Task: estimate the r2SCAN+rVV10 result for Bi_Mo (3-fold site) in MoReS₃Te in Pm (1 of 4 replaced).
Answer: density of states N(E) averaged over approximately E_F ± 0.4 eV 0.374 states/eV per atom

Task: estimate the r2SCAN+D3(BJ) result for a sheet of Hf2ZrV2Se10 in C2/m (2 layers).
Answer: magnetization M 0.16 μ_B/atom

Q: What does PBEsol give for I substituting for Te (site 1 of 2) in Sn5Te6 in C2/m (1 in 18)?
A: The density of states N(E) averaged over approximately E_F ± 0.4 eV is 0.469 states/eV per atom.

Q: What does PET-OMat-S (machine-learned potential) give for In3PAs2 in Pm?
A: The incompressibility is 51 GPa.

Task: estimate the r2SCAN+rVV10 result for the (11-20) surface of CrN2 in P-6m2 (6.7 Å film) (remark: doubtful).
Answer: maximum site-projected spin moment 2.448 Bohr magnetons

Task: estimate the PET-MAD-S 1.6 (machine-learned potential) result for Ti₄C₂SnPb in P2/m.
Answer: ΔE_f -0.75 eV/atom

Task: estimate the r²SCAN result for the (110) surface of Fe3Ni4 in Immm (10.1 Å film).
Answer: work function 4.90 eV

Q: What does r²SCAN give for As substituting for Sb in In2Al2P3Sb in R3m (1 in 4)?
A: The energy of substitution is -0.93 eV.

Task: estimate the HSE06 result for Zn₂C₂P₃N in Cc.
Answer: calculated band gap 1.73 eV

Task: estimate the r²SCAN result for CuGaTe₂(11-20) in P3m1 (6.4 Å thin film).
Answer: surface energy 0.27 J/m²

Q: What does PET-OMat-S (machine-learned potential) give for AgFeRh₄Al₂ in P4/mmm?
A: The volume per atom is 14.2 Å^3/atom.

Task: estimate the HSE06 result for a film, in (111) orientation, of Cu₂P (around 12 Å in thickness).
Answer: work function 4.93 eV

Q: What does rev-vdW-DF2 give for Sb_Te (9-fold site) in WSnS₂Te₂ in Cm (1 of 12 replaced) (remark: doubtful: it includes the strain energy of another functional's geometry)?
A: The energy of substitution is 0.30 eV.

Task: estimate the PBEsol result for BaIrGeO₆(11-20) in P312 (10.2 Å thin film) (remark: not the ground state; doubtful: the cell isn't fully relaxed).
Answer: surface energy 0.63 J/m²

Q: What does PBEsol give for Sb_Sn in CdGa₂SnO₆ in C2/c (1 of 4 replaced)?
A: The energy of substitution is 1.33 eV.

Task: estimate the rVV10 result for Ni₅GaSe₂ in I4/mmm.
Answer: elastic stiffness coefficient c33 62.61 GPa, elastic stiffness coefficient c44 19.15 GPa and Poisson's ratio from the Hill-averaged bulk and shear moduli 0.271